{"compound": "SiC (11-20) surface", "space_group": "No. 166", "system": "film thickness 4.6 Å", "method": "PBEsol", "vacuum work function [eV]": 4.40, "experimental value": "SiC (4H, P63mc): work function 4.5 eV"}
{"compound": "AgAlSSe", "space_group": "No. 9", "method": "HSE06", "theoretical bandgap energy [eV]": 2.64}
{"compound": "MgSc3Ag4", "space_group": "No. 229", "method": "PET-MAD-S 1.6 (machine-learned potential)", "transverse sound velocity vt of the polycrystalline aggregate [km/s]": 2.182, "θD from the mean sound velocity [K]": 269.3}
{"compound": "TiSiN2O", "space_group": "Cc", "method": "PW91", "remark": "doubtful: it includes the strain energy of another functional's geometry", "heat of formation [eV atom⁻¹]": -1.83}
{"compound": "theta-Al2O3 (100) surface", "space_group": "No. 12", "system": "film thickness 5.8 Å", "method": "RPBE", "remark": "doubtful: it includes the strain energy of another functional's geometry", "γ_surf [J/m²]": 0.38, "experimental value": "Al2O3 (phase not stated): mean surface energy 0.905 J/m² (polycrystal)"}
{"compound": "NaPb3", "space_group": "Pm-3m", "system": "In substituting for Pb, 8.33% In", "method": "PBEsol", "lattice parameter along the a axis [Å]": 4.836, "average distance from the dopant site to its 12 nearest neighbors [Å]": 3.402, "change in average atomic volume [%]": -0.850}
{"compound": "MgZnCl4", "space_group": "P2/m", "method": "PBE+D3(BJ)", "lattice parameter along the a axis [Å]": 5.813, "b [Å]": 3.581, "c [Å]": 6.198}
{"compound": "wurtzite Si0.5Ge0.5", "space_group": "No. 186", "system": "arsenic at the germanium position (As(Ge)), 25% As-doped", "method": "PBE0", "remark": "doubtful", "total magnetization of the cell [μB]": 0.375, "largest local magnetic moment (spin contribution) [μB]": 0.066}
{"compound": "ordered Mg0.5Cd0.25Zn0.25O (110) surface", "space_group": "No. 99", "system": "film thickness 6.6 Å", "method": "MACE-MPA-0 (machine-learned potential)", "γ_surf [J/m²]": 0.59}
{"compound": "Na3PS4", "space_group": "I-43m", "system": "(001) surface, 17.3 Å film", "method": "PBE+D3", "E_vac − E_VBM [eV]": 5.83}
{"compound": "cinnabar HgTe", "space_group": "P3121", "system": "(10-10) surface, 10.9 Å film", "method": "PBE", "E_vac − E_CBM [eV]": 4.23, "experimental value": "HgTe (F-43m): electron affinity 5.5 eV"}
{"compound": "TiTaMo2Si8", "space_group": "C222", "system": "neutral Mo vacancy, 24-atom cell", "method": "PBEsol", "mean density of states in a window of roughly ±0.4 eV centred on EF [states/eV per atom]": 0.334}
{"compound": "ordered Ba0.5Sr0.5Si2 (110) surface", "space_group": "No. 20", "system": "film thickness 20.0 Å", "method": "r²SCAN", "E_vac − E_CBM [eV]": 3.28}
{"compound": "CdSe", "system": "(10-10) thin film, ca. 15 Å thick, outermost selenium exchanged for sulfur", "method": "PBE0@PBE", "theoretical bandgap energy [eV]": 2.57}
{"compound": "Ti", "system": "(10-10) film, about 10 Å thick", "method": "RPBE", "vacuum work function [eV]": 2.93}
{"compound": "Hf2TaS5Se", "space_group": "No. 8", "system": "two-dimensional structure, 1-layer", "method": "PBE+D3(BJ)", "energy of cleavage [J/m²]": 0.45}
{"compound": "ordered Ta0.4Nb0.6C", "space_group": "No. 166", "system": "tungsten at the tantalum position (W(Ta)), 1 out of 8", "method": "PBE", "mean density of states in a window of roughly ±0.4 eV centred on EF [states/eV per atom]": 0.355}
{"compound": "ordered Mg2Si0.5Ge0.5", "space_group": "No. 123", "method": "PBE", "shear modulus (VRH average) [GPa]": 42.44, "Hill Young's modulus EH [GPa]": 100.3, "enthalpy of mixing ΔH_mix from the Fm-3m end members Mg2Si and Mg2Ge [meV/atom]": 0.194, "Poisson's ratio from the Hill-averaged bulk and shear moduli": 0.181, "polycrystalline P-wave velocity [km/s]": 6.573, "transverse sound velocity vt of the polycrystalline aggregate [km/s]": 4.100}
{"compound": "Ti3Co3GeSi2", "space_group": "No. 189", "system": "arsenic at the silicon position (As(Si)), 25% As-doped", "method": "LDA", "lattice parameter along the a axis [Å]": 5.949, "c [Å]": 3.690, "average distance from the dopant site to its 9 nearest neighbors [Å]": 2.486, "change in average atomic volume [%]": 0.685}
{"compound": "PdAuSn8", "space_group": "No. 21", "method": "PET-OMAD-S (machine-learned potential)", "volume per atom [Å^3/atom]": 24.1}
{"compound": "Ta2MoCo", "space_group": "Fm-3m", "method": "PBE", "lattice parameter along the a axis [Å]": 6.313, "density ρ [g/cm^3]": 13.64, "mean NN distance [Å]": 2.734, "closest atom–atom distance [Å]": 2.734}
{"compound": "A15 Nb3Pb", "space_group": "Pm-3n", "method": "r²SCAN", "mean density of states in a window of roughly ±0.4 eV centred on EF [states/eV per atom]": 1.109}
{"compound": "SnGe2SiO8", "space_group": "P-1", "method": "AM05", "average electron effective mass [m0]": 0.26}
{"compound": "bcc Cr (111) surface", "system": "film thickness 7.3 Å", "method": "r²SCAN", "γ_surf [J/m²]": 3.75, "experimental value": "Cr (bcc, Im-3m): mean surface energy 2.32 J/m² (best value, extrapolated to 0 K)"}